First-principles data

Crystal & Symmetry & Case & Functional & Result \\
\hline
SnAuNiSb & P3m1 & (11$\bar{2}$0) facet, thickness t = 6.2 Å & r2SCAN & density of states within about 0.2 eV of the Fermi level 0.639 states/eV per atom \\
ZnAgNiLa$_2$ & P2$_1$/m & (001) facet, thickness t = 6.9 Å & PBEsol & calculated band gap 0.00 eV \\
Cs2Zn2STe2 & C2/m & - & HISS+SOC & calculated band gap 2.45 eV \\
Sn$_2$PdPt$_3$La$_2$ & P3m1 & - & MACE-MPA-0 (machine-learned potential) & lowest optical phonon at the zone centre (negative if imaginary) 46.23 cm⁻¹ \\